Simulation summary

According to r2SCAN ΔSCF, a missing O atom next to a substitutional F impurity at the O site in alpha-SnO (charge +1, atom: Sn with 2 O at 2.16 to 2.24 Å and 1 F at 2.43 Å, 2.2 Å from the defect) (remark: such values missed their lab check, which had only other elements) has a core-level Sn 3d binding-energy shift (relative to the perfect crystal) of -0.18 eV, an initial-state part of the Sn 3d shift (relative to the perfect crystal) of 0.33 eV and a final-state (screening) part of the Sn 3d shift (relative to the perfect crystal) of -0.51 eV.